rock-salt CaSe (Fm-3m) was studied in DFT-r2SCAN, where its crystal density equals 3.79 g/cm3, its formation energy ΔEcp relative to the most competing phases equals -388 meV/atom and its crystal binding energy relative to isolated atoms equals 4.64 eV atom⁻¹. As measured, it has a density of 3.8 g/cm³ (cubic, 298 K) and a cohesive energy of 185 kcal/mol (six-coordinate structure). Within rev-vdW-DF2, CdSiSr (#129) is found to have a crystal density of 4.98 g/cm3, a formation energy ΔEcp relative to the most competing phases of 68 meV/atom and a density of states at the Fermi level of 0.22 per eV per atom. Within DFT-r2SCAN, BaGeF6 (R-3m) is found to have a crystal density of 4.86 g/cm3, a formation energy ΔEcp relative to the most competing phases of -123 meV/atom and a crystal binding energy relative to isolated atoms of 4.77 eV atom⁻¹. As measured, it has a density of 4.56 g/cm³. Within DFT-r2SCAN, O8Pt3Zn2 (#166) is found to have a crystal density of 9.34 g/cm3, a formation energy ΔEcp relative to the most competing phases of 97 meV/atom and a crystal binding energy relative to isolated atoms of 4.14 eV atom⁻¹. Within r2SCAN+rVV10, Hf4NiP2Te2 (P-3m1) is found to have a crystal density of 9.48 g/cm3, a formation energy ΔEcp relative to the most competing phases of 153 meV/atom, a crystal binding energy relative to isolated atoms of 5.84 eV atom⁻¹ and a density of states at the Fermi level of 0.39 per eV per atom. GePbPt5 (#129) was studied in DFT-r2SCAN, where its crystal density equals 17.56 g/cm3, its formation energy ΔEcp relative to the most competing phases equals 70 meV/atom, its crystal binding energy relative to isolated atoms equals 5.22 eV atom⁻¹ and its density of states at the Fermi level equals 0.50 per eV per atom. Within DFT-r2SCAN, H3Ru (#221) is found to have a crystal density of 7.85 g/cm3, a formation energy ΔEcp relative to the most competing phases of 305 meV/atom, a crystal binding energy relative to isolated atoms of 3.02 eV atom⁻¹ and a density of states at the Fermi level of 0.34 per eV per atom. Within r2SCAN+rVV10, YSiCl (P-3m1) is found to have a crystal density of 3.71 g/cm3, a formation energy ΔEcp relative to the most competing phases of 48 meV/atom, a crystal binding energy relative to isolated atoms of 5.08 eV atom⁻¹ and a density of states at the Fermi level of 0.17 per eV per atom. MoRe3Al2B4 (Amm2) was studied in DFT-r2SCAN, where its crystal density equals 11.71 g/cm3, its formation energy ΔEcp relative to the most competing phases equals 105 meV/atom, its crystal binding energy relative to isolated atoms equals 6.35 eV atom⁻¹ and its density of states at the Fermi level equals 0.23 per eV per atom. Ba4Cd3Li2P6 (#63) was studied in r2SCAN+rVV10, where its crystal density equals 4.84 g/cm3, its formation energy ΔEcp relative to the most competing phases equals -27 meV/atom and its crystal binding energy relative to isolated atoms equals 3.47 eV atom⁻¹. AsMgScSe (#123) was studied in HSE06+D3, where its crystal density equals 4.74 g/cm3 and its formation energy ΔEcp relative to the most competing phases equals 67 meV/atom. I2Si (#164) was studied in r2SCAN+D4, where its crystal density equals 4.50 g/cm3 and its formation energy ΔEcp relative to the most competing phases equals 330 meV/atom. Within r2SCAN+D4, V2Te4O13 (P21/c) is found to have a crystal density of 4.84 g/cm3 and a formation energy ΔEcp relative to the most competing phases of 10 meV/atom. Within DFT-r2SCAN, Sc3Al2C2O2N (R-3m) is found to have a crystal density of 3.72 g/cm3, a formation energy ΔEcp relative to the most competing phases of 18 meV/atom and a crystal binding energy relative to isolated atoms of 6.46 eV atom⁻¹. BiCl6SrTl (#143) was studied in r2SCAN+rVV10, where its crystal density equals 5.04 g/cm3 and its crystal binding energy relative to isolated atoms equals 3.44 eV atom⁻¹. Within DFT-r2SCAN, AgGaSe4Si (#82) is found to have a crystal density of 4.95 g/cm3, a formation energy ΔEcp relative to the most competing phases of 41 meV/atom and a crystal binding energy relative to isolated atoms of 3.42 eV atom⁻¹. Measurements on AgGaSe4Si (orthorhombic) find a density of 5.003 g/cm³ (180 K, calculated from X-ray cell). 1H-CaAlSi (P-6m2) was studied in DFT-r2SCAN, where its crystal density equals 2.37 g/cm3, its formation energy ΔEcp relative to the most competing phases equals -6 meV/atom and its density of states at the Fermi level equals 0.32 per eV per atom. AlGeNaSe4 (#23) was studied in r2SCAN+rVV10, where its crystal density equals 3.95 g/cm3, its formation energy ΔEcp relative to the most competing phases equals -6 meV/atom and its crystal binding energy relative to isolated atoms equals 3.65 eV atom⁻¹. Within DFT-PBEsol, TcSi (P-6m2) is found to have a crystal density of 7.58 g/cm3 and a density of states at the Fermi level of 0.29 per eV per atom. Experiment gives TcSi (P213) a density of 7.848 g/cm³ (X-ray). Within DFT-r2SCAN, beta-OPb is found to have a crystal density of 9.04 g/cm3, a formation energy ΔEcp relative to the most competing phases of 11 meV/atom and a crystal binding energy relative to isolated atoms of 4.07 eV atom⁻¹. In the lab, it shows a density of 9.64 g/cm³ (yellow, orthorhombic (massicot), 303 K, X-ray) and a cohesive energy of 3.4134 eV per atom (yellow, 0 K). Cl2In2Pb3Se3 (#160) was studied in r2SCAN+rVV10, where its crystal density equals 6.43 g/cm3, its formation energy ΔEcp relative to the most competing phases equals 75 meV/atom and its crystal binding energy relative to isolated atoms equals 3.30 eV atom⁻¹. Cl2Te2Th (#2) was studied in r2SCAN+D4, where its crystal density equals 5.30 g/cm3. Within DFT-r2SCAN, H6PdSr2 (#225) (ISPIN = 1) is found to have a crystal density of 4.34 g/cm3, a crystal binding energy relative to isolated atoms of 2.88 eV atom⁻¹ and a density of states at the Fermi level of 0.303 per eV per atom. Within DFT-r2SCAN, NO2PrZr (#14) is found to have a crystal density of 6.62 g/cm3 and a formation energy ΔEcp relative to the most competing phases of 25 meV/atom.